Calculations on KAuP2 (Cm) with TM yield a hole mass (harmonic mean over directions) of 0.643 m_e.
With mBEEF, we obtain for C4Si3Ti (#115) a hole mass (harmonic mean over directions) of 0.642 m_e.
Calculations on HgMg3Se4 (#215) with PBEsol yield a hole mass (harmonic mean over directions) of 0.351 m_e, a shear modulus (Hill average) of 14.62 GPa, a Young's modulus (Hill average) of 39.82 GPa, an elastic constant C11 of 59.12 GPa and an elastic constant C12 of 42.64 GPa.
With r2SCAN, we obtain for AlF5Na2 (#123) (remark: doubtful) a hole mass (harmonic mean over directions) of 3.080 m_e.
With r2SCAN, we obtain for Ga2Al2B3As7 (I-4m2) a hole mass (harmonic mean over directions) of 0.207 m_e.
Calculations on MgO5Zn4 (#82) with r2SCAN yield a hole mass (harmonic mean over directions) of 0.713 m_e.
With HISS, we obtain for F5GaLi2 (#123) (remark: doubtful) a hole mass (harmonic mean over directions) of 2.570 m_e.
Calculations on SSe2TeW2 (#8) with r²SCAN+rVV10 (remark: doubtful) yield a hole mass (harmonic mean over directions) of 0.651 m_e.
With r2SCAN, we obtain for Cd3Sc3As3SeS2 (Cm) (remark: doubtful) a hole mass (harmonic mean over directions) of 1.690 m_e.
Calculations on AsClHg3I2 (#6) with PBEsol+SOC (remark: doubtful: the gap is so narrow that the bands may be inverted) yield a hole mass (harmonic mean over directions) of 0.084 m_e.
With LDA, we obtain for Mg2Cd2Se3S (Pmm2) a hole mass (harmonic mean over directions) of 0.525 m_e and an energy of mixing from MgCdS2 and MgCdSe2 in the Pmmn structure of 5.104 meV/atom.
Calculations on Pb2SSeTe2Zn2 (#6) with r2SCAN yield a hole mass (harmonic mean over directions) of 0.627 m_e.
Calculations on PbMg2H6 (P4/mmm) with HSE06 (remark: doubtful) yield a hole mass (harmonic mean over directions) of 0.282 m_e.
With WC+SOC, we obtain for PtSeSr2 (#123) a hole mass (harmonic mean over directions) of 0.342 m_e.
Calculations on LiCa2NS (P4/mmm) with WC (remark: doubtful) yield a hole mass (harmonic mean over directions) of 0.438 m_e.
With SCAN+rVV10, we obtain for BaLiNaO4Sn (#82) a hole mass (harmonic mean over directions) of 2.023 m_e.